First-principles data

formula; system; method; remark; mean bond length in cation layer 1 (counted from the face with the higher vacuum level) [Å]; mean bond length in cation layer 2 (counted from the face with the higher vacuum level) [Å]; mean bond length in cation layer 3 (counted from the face with the higher vacuum level) [Å]; mean bond length in cation layer 4 (counted from the face with the higher vacuum level) [Å]; mean bond length in cation layer 5 (counted from the face with the higher vacuum level) [Å]; mean bond length in cation layer 6 (counted from the face with the higher vacuum level) [Å]
free-standing (001) slab of tetragonal (P42/nmc) HfO2 with 6 cation layers; indexed with a = 3.6 Å, b = 3.6 Å, c = 5.2 Å, O adatoms in a peroxo configuration, 2 per 25 Å² cell on each face; r²SCAN+rVV10; "not checked against measurements; it may have no barrier to the lower form; only metastable"; 2.092; 2.107; 2.131; 2.138; 2.138; 2.181